Simulation summary

gallium indium arsenide (GaInAs2) (P3m1) by PET-OMAD-S (machine-learned potential) (remark: without LO-TO splitting) → highest optical phonon frequency at Γ 245 cm⁻¹
Fe3Co2Ni intermetallic (P-3m1) by EAM (force field) (remark: without LO-TO splitting) → highest optical phonon frequency at Γ 286 cm⁻¹
scandium orthoaluminate (Cm) by SevenNet-l3i5 (machine-learned potential) (remark: without LO-TO splitting) → highest optical phonon frequency at Γ 736 cm⁻¹
Mo2Si5C7 (R3m) by PET-OMAD-S (machine-learned potential) (remark: without LO-TO splitting) → highest optical phonon frequency at Γ 864 cm⁻¹